TiAl2 (Cmmm), +1.5% biaxial strain in the (100) plane | r2SCAN | DOS within ~0.2 eV of E_F 0.398 states/eV per atom | strain energy per atom 5.094 meV per atom | mean in-plane stress σ_∥ (positive = tensile) 3.369 GPa
TiRu2Si (Fm-3m), +1% uniaxial strain along [110] | TM | DOS within ~0.2 eV of E_F 0.021 states/eV per atom | strain energy per atom 1.382 meV per atom | stress along the uniaxial loading direction (positive for tension) 3.625 GPa